Q: What does r2SCAN give for MgYIr4 (space group F-43m)?
A: The energy of formation is -0.59 eV/atom.

Task: estimate the PBEsol result for Cd3Hg3S2Se4 (space group P3m1).
Answer: energy of formation -0.39 eV/atom